DFT results

Task: estimate the r2SCAN-D4/SMD//B3LYP-D4 result for low-k OSG Si-O scission by HF2⁻(aq) with NH4⁺(aq) (cluster model Si(CH3)(OH)2-OSi(OH)3) (3 additional explicit water molecules, 1 M preassociated etchant, associative pathway) (remark: this method missed its lab check).
Answer: Int3 adduct free energy vs. free reactants (25 °C) 40.6 kJ mol⁻¹ and Gibbs energy ΔG of the post-reactive complex relative to the reactants at infinite separation (25 °C) -1.6 kJ mol⁻¹

Q: What does PBE0-D3(BJ)/SMD//B3LYP-D4 give for H2F3⁻ attack on a Si(CH3)2(NH2)-NHSiH3 cluster representing SiCN with Si–N bond rupture in aqueous medium (associative pathway, 3 additional explicit waters, etchant concentration 1 mol/L) (remark: this method missed its lab check)?
A: The Int3 adduct free energy vs. free reactants (25 °C) is 0.5 kJ mol⁻¹ and the Gibbs energy ΔG of the post-reactive complex relative to the reactants at infinite separation (25 °C) is -48.5 kJ mol⁻¹.

Task: estimate the ωB97M-V/SMD//B3LYP-D4 result for Si-Si bond cleavage in SiF3-SiH2F (a cluster model of silicon) by HF2⁻ in aqueous solution (associative pathway, 3 additional explicit waters, etchant concentration 1 mol/L) (remark: this method missed its lab check).
Answer: Int3 adduct free energy vs. free reactants (25 °C) -28.1 kJ mol⁻¹, Gibbs energy of the fourth transition state relative to the separated reactants (Si-Si breaks and H transfer, 25 °C) 25.4 kJ/mol and Gibbs energy ΔG of the post-reactive complex relative to the reactants at infinite separation (25 °C) -183.7 kJ mol⁻¹

Q: What does ωB97M-V/SMD//B3LYP-D4 give for the aqueous cleavage of the Si-N bond of SiF3-NHSiH3 (a cluster model of silicon nitride) by HF2⁻ with NH4⁺ (3 further explicit waters, etchant at 1 mol/L, its parts already together, associative path) (remark: this method missed its lab check)?
A: The Int3 adduct free energy vs. free reactants (25 °C) is -55.2 kJ mol⁻¹ and the free energy of TS4 (2 hydrogen transfers) relative to the isolated reactants at 25 °C is -39.0 kJ mol⁻¹.

Task: estimate the ωB97M-V/C-PCM//B3LYP-D4 result for the H3PO4-mediated splitting of the Al–O bond in the Al(OH)2(H2O)-OSi(OH)3 cluster model of aluminum silicate in aqueous media (3 additional explicit H₂O, etchant at 1 mol L⁻¹, path starting with binding of the new group at the metal center) (remark: this method missed its lab check; includes the metal's uptake of water; the metal may hold too few waters; forms with a further bridge, which can be much lower, were left out).
Answer: ΔG(separated reactants → Int3, 25 °C) with the bond unbroken and a new metal-bound group other than H₂O -33.6 kJ mol⁻¹ and Gibbs energy ΔG of the post-reactive complex relative to the reactants at infinite separation (25 °C) -28.4 kJ mol⁻¹

Task: estimate the r2SCAN-D4/SMD//B3LYP-D4 result for the aqueous HF plus H3O⁺ etching step breaking the Si-O bond of Si(OH)3-OSi(CH3)3 (silylated oxide or low-k film cluster model) (3 additional explicit water molecules, 1 M preassociated etchant, associative pathway) (remark: this method missed its lab check).
Answer: Int3 adduct free energy vs. free reactants (25 °C) 33.2 kJ mol⁻¹, ΔG‡ of TS4 (Si–O bond scission) measured from the separated reactants at 25 °C 37.7 kJ mol⁻¹ and Gibbs energy ΔG of the post-reactive complex relative to the reactants at infinite separation (25 °C) 11.3 kJ mol⁻¹

Q: What does ωB97M-V/C-PCM//B3LYP-D4 give for Si–Si bond cleavage by water in the Si cluster model SiF3-SiH(SiH3)2 in the aqueous phase (neat H₂O, associative path, 3 added explicit H₂O) (remark: this method missed its lab check)?
A: The Int3 adduct free energy vs. free reactants (25 °C) is 21.6 kJ mol⁻¹, the Gibbs energy of the fourth transition state relative to the separated reactants (Si-Si breaks and 2 H transfers, 25 °C) is 94.6 kJ/mol and the Gibbs energy ΔG of the post-reactive complex relative to the reactants at infinite separation (25 °C) is -73.1 kJ mol⁻¹.

Task: estimate the ωB97M-V/C-PCM//B3LYP-D4 result for the aqueous cleavage of the Zr-O bond of Zr(OH)3-OZr(OH)3 (a cluster model of ZrO2) by HF2⁻ (2 further explicit waters, etchant at 1 mol/L, a path on which the metal first binds the new group) (remark: this method missed its lab check; includes the metal's uptake of water; the metal may hold too few waters; forms with a further bridge, which can be much lower, were left out).
Answer: ΔG(separated reactants → Int3, 25 °C) with the bond unbroken and a new metal-bound group other than H₂O -205.2 kJ mol⁻¹, ΔG‡ of TS4 (Zr–O bond scission) measured from the separated reactants at 25 °C -138.7 kJ mol⁻¹ and Gibbs energy ΔG of the post-reactive complex relative to the reactants at infinite separation (25 °C) -151.2 kJ mol⁻¹

Q: What does ωB97M-V/C-PCM//B3LYP-D4 give for the aqueous-phase attack of the HF2⁻ ion that cleaves the Si–N bond of Si(NH2)2F-NHSiH3 (a cluster representing silicon nitride) (associative pathway, 6 additional explicit waters, etchant concentration 1 mol/L) (remark: this method missed its lab check)?
A: The Int3 adduct free energy vs. free reactants (25 °C) is -33.9 kJ mol⁻¹, the free energy of TS4 (2 hydrogen transfers) relative to the isolated reactants at 25 °C is 11.6 kJ mol⁻¹, the ΔG(separated reactants → adduct Int4) at 25 °C is -4.1 kJ mol⁻¹ and the relative Gibbs energy of transition state 5 (Si–N scission, 25 °C, separated reactants = 0) is 10.9 kJ mol⁻¹.

Task: estimate the ωB97M-V/C-PCM//B3LYP-D4 result for the NH3-facilitated splitting of the Si–N linkage of Si(NH2)F2-NHSiH3 (a molecular model of silicon nitride) by water in aqueous media (associative pathway, 3 additional explicit waters, etchant concentration 1 mol/L) (remark: this method missed its lab check).
Answer: Int3 adduct free energy vs. free reactants (25 °C) 7.5 kJ mol⁻¹, ΔG(separated reactants → adduct Int4) at 25 °C -1.6 kJ mol⁻¹, free-energy difference at 25 °C (fifth intermediate, an adduct, minus separated reactants) -28.3 kJ mol⁻¹, ΔG‡ of the Si-N bond-breaking transition state TS6 with respect to the separated reactants at 25 °C -7.8 kJ mol⁻¹ and Gibbs energy ΔG of the post-reactive complex relative to the reactants at infinite separation (25 °C) -43.9 kJ mol⁻¹

Q: What does ωB97M-V/C-PCM//B3LYP-D4 give for rupture of the In–P bond of In(OH)2(H2O)-PH2 (a molecular model of InP) on attack by acetic acid in water (3 additional explicit H₂O, etchant at 1 mol L⁻¹, path starting with binding of the new group at the metal center) (remark: this method missed its lab check; includes the metal's uptake of water; the metal may hold too few waters)?
A: The ΔG(separated reactants → Int3, 25 °C) with the bond unbroken and a new metal-bound group other than H₂O is -20.2 kJ mol⁻¹, the ΔG‡ of TS4 (In–O bond scission) measured from the separated reactants at 25 °C is -2.5 kJ mol⁻¹, the relative Gibbs energy of intermediate 4 with respect to the separated reactants, with the bond intact and a new group other than water on the metal, at 25 °C is -18.0 kJ mol⁻¹, the relative Gibbs energy of transition state 5 (In–P scission, 25 °C, separated reactants = 0) is -12.1 kJ mol⁻¹ and the Gibbs energy ΔG of the post-reactive complex relative to the reactants at infinite separation (25 °C) is -25.2 kJ mol⁻¹.

Task: estimate the LC-ωPBE-D3(BJ)/SMD//B3LYP-D4 result for H3PO4-facilitated water attack on cluster-modeled SiO2 (SiF3-OSi(OSiH3)3) with Si-O bond rupture in an aqueous medium (associative pathway, 3 additional explicit waters, etchant concentration 1 mol/L) (remark: this method missed its lab check; a structure keeps a stray imaginary mode).
Answer: Int3 adduct free energy vs. free reactants (25 °C) 24.1 kJ mol⁻¹

Q: What does ωB97M-V/SMD//B3LYP-D4 give for Si–O bond cleavage in SiF3-OSn(OH)3 (tin silicate cluster model) by OH⁻ in aqueous solution (associative pathway, 3 additional explicit waters, etchant concentration 1 mol/L) (remark: this method missed its lab check; includes the metal's uptake of water; the metal may hold too few waters; forms with a further bridge, which can be much lower, were left out)?
A: The Int3 adduct free energy vs. free reactants (25 °C) is -108.0 kJ mol⁻¹, the ΔG(separated reactants → adduct Int4) at 25 °C is -104.8 kJ mol⁻¹, the relative Gibbs energy of transition state 5 (Si–O scission, 25 °C, separated reactants = 0) is -81.7 kJ mol⁻¹ and the Gibbs energy ΔG of the post-reactive complex relative to the reactants at infinite separation (25 °C) is -106.6 kJ mol⁻¹.

Q: What does r2SCAN-D4/SMD//B3LYP-D4 give for the aqueous-phase attack of the H2F3⁻ ion that cleaves the Si–N bond of Si(NHSiH3)F2-NHSiH3 (a cluster representing silicon nitride) (associative pathway, 3 additional explicit waters, etchant concentration 1 mol/L) (remark: this method missed its lab check)?
A: The Int3 adduct free energy vs. free reactants (25 °C) is -37.1 kJ mol⁻¹, the ΔG(separated reactants → adduct Int4) at 25 °C is -87.1 kJ mol⁻¹ and the Gibbs energy ΔG of the post-reactive complex relative to the reactants at infinite separation (25 °C) is -110.4 kJ mol⁻¹.